Simulation summary

r²SCAN gives Bi$_2$RuTiO$_6$ in #12 (at 4 GPa) a longest distance from O to its first shell of neighbours of 2.002 Å and a change in volume of -2.922 %.
HSE gives SiO$_2$ in #40 (at 16 GPa) a longest distance from O to its first shell of neighbours of 1.604 Å and a change in volume of -28.55 %.
r²SCAN predicts that CaMn$_2$O$_5$ in #59 (+3% uniaxial strain along [001]) has a longest distance from O to its first shell of neighbours of 1.924 Å and a mean transverse strain of -0.534 %.
HSE06+D3 predicts that C2H6N10O2 in P-1 (+2% biaxial strain in the (001) plane) has a longest distance from O to its first shell of neighbours of 1.303 Å and a strain normal to the (001) plane of -0.810 %.
HSE06+D3 predicts that C$_6$H$_{18}$BGaO in #14 (at 1 GPa) has a longest distance from O to its first shell of neighbours of 1.451 Å and a change in volume of -7.804 %.
r²SCAN gives CaCuO2 in Cmmm (+3% biaxial strain in the (010) plane) a longest distance from O to its first shell of neighbours of 1.970 Å and a strain normal to the (010) plane of -0.920 %.
HSE06+D3 gives SeO2 in Pmc21 (at 4 GPa) a longest distance from O to its first shell of neighbours of 1.784 Å and a change in volume of -13.16 %.
r²SCAN+D3(BJ) gives C$_2$H$_4$O$_2$SSe in #7 (at 6 GPa) a longest distance from O to its first shell of neighbours of 1.447 Å and a change in volume of -17.67 %.
r²SCAN gives beta-Al$_2$TiO$_5$ in #63 (-1% uniaxial strain along [001]) a longest distance from O to its first shell of neighbours of 2.122 Å and a mean transverse strain of 0.254 %.
HSE gives B-Ta2O5 in C2/c (+1.5% biaxial strain in the (001) plane) a longest distance from O to its first shell of neighbours of 2.163 Å and a strain normal to the (001) plane of -1.149 %.
HSE gives CaCoS$_2$O$_8$ in #12 (+0.5% uniaxial strain along [100]) a longest distance from O to its first shell of neighbours of 1.481 Å and a mean transverse strain of -0.088 %.
r²SCAN+D3(BJ) gives SnO in #31 a longest distance from O to its first shell of neighbours of 2.131 Å.
HSE predicts that anticotunnite Li$_2$O (at 16 GPa) has a longest distance from O to its first shell of neighbours of 2.011 Å and a change in volume of -13.09 %.
HSE06+D3 gives C$_{22}$H$_{18}$N$_4$O$_6$S$_2$ in #14 (+1.5% uniaxial strain along [100]) a longest distance from O to its first shell of neighbours of 1.228 Å.
r²SCAN+D3(BJ) predicts that Sc$_2$Si$_4$O$_{11}$ in #2 (at 6 GPa) has a longest distance from O to its first shell of neighbours of 1.807 Å and a change in volume of -9.700 %.
GGA-PBEsol predicts that V2AgO6 in P-1 (at 8 GPa) has a longest distance from O to its first shell of neighbours of 2.029 Å and a change in volume of -19.58 %.
r²SCAN gives MnSeO4 in Cmcm a longest distance from O to its first shell of neighbours of 1.680 Å.
HSE06+D3 gives SOCl$_2$ in #14 (at 2 GPa) a longest distance from O to its first shell of neighbours of 1.431 Å and a change in volume of -18.64 %.
r²SCAN predicts that Bi$_3$SbO$_2$S$_4$ in #8 (at 6 GPa) has a longest distance from O to its first shell of neighbours of 2.206 Å and a change in volume of -14.68 %.
r²SCAN gives TiCr$_2$NbO$_8$ in #21 (at 6 GPa) a longest distance from O to its first shell of neighbours of 1.996 Å and a change in volume of -2.974 %.
r²SCAN predicts that TcPdO$_4$ in #14 (-1.5% biaxial strain in the (001) plane) has a longest distance from O to its first shell of neighbours of 2.081 Å and a strain normal to the (001) plane of 1.338 %.
r²SCAN gives BaVAs$_2$O$_8$ in #12 (at 5 GPa) a longest distance from O to its first shell of neighbours of 1.931 Å and a change in volume of -7.883 %.
HSE gives Ba$_4$Mg$_4$AsP$_3$O$_2$ in #38 (-3% biaxial strain in the (010) plane) a longest distance from O to its first shell of neighbours of 2.146 Å and a strain normal to the (010) plane of 0.354 %.
r²SCAN gives LaSc$_3$O$_6$ in #44 (-0.5% biaxial strain in the (010) plane) a longest distance from O to its first shell of neighbours of 2.227 Å and a strain normal to the (010) plane of 0.455 %.